DFT results

Na2HgSiTe4(301) surface (I-4)
functional: r2SCAN+rVV10
remark: perhaps lowered by a distortion
surface energy: 0.3 J/m²

Ti9C2N4 (P-3c1), (01-14) surface
functional: GGA-PBEsol
surface energy: 2.7 J/m²

Ba2La2Se5 (Cmce), (201) surface
functional: r2SCAN+rVV10
surface energy: 0.7 J/m²

Ti3C2As (P63/mmc), (0001) surface
functional: GGA-PBEsol
surface energy: 1.7 J/m²

Cu2ZnSiSeS3 (P1), (100) surface
functional: r²SCAN
surface energy: 0.5 J/m²

silver mercury indium telluride AgHg2InTe4 (I-42m), (101) facet
functional: r2SCAN+rVV10
remark: perhaps lowered by a distortion
surface energy: 0.3 J/m²

stannite Cu2HgGeS4 (I-42m), (001) surface
functional: r2SCAN+rVV10
surface energy: 0.5 J/m²

Y3Mg2Pd3 intermetallic (Cmcm), (023) facet
functional: r²SCAN
surface energy: 1.0 J/m²

lanthanum scandium oxide LaSc2O4 (Cmcm), (130) facet
functional: r2SCAN+rVV10
surface energy: 1.2 J/m²

ordered Ta0.5Nb0.5VNi(213) surface (Amm2), without spin polarization
functional: r²SCAN
surface energy: 2.8 J/m²

ZrNiIr intermetallic (Imma), (010) facet, without spin polarization
functional: r²SCAN
surface energy: 2.3 J/m²

Zn4B6O13(110) surface (I-43m)
functional: r²SCAN
remark: may be polar
surface energy: 1.6 J/m²